Simulation summary

We ran rVV10 on an isolated sheet of WTaSe₄ in Pmma (2-layer slab) and found that its cleavage energy is 0.50 J/m2.
We ran r2SCAN+D3(BJ) on a sheet of Mg2VI6 in C2/m (2 layers) and found that its cleavage energy is 0.21 J/m2.
We ran SCAN+rVV10 on a sheet of HfSe2 in R-3m (1 layer) and found that its cleavage energy is 0.23 J/m2.
When an isolated sheet of Mg₂SeI₂ in P3̄m1 (layer count 1) is calculated with SevenNet-l3i5+D3(BJ) (machine-learned potential), the cleavage energy is 0.24 J/m2.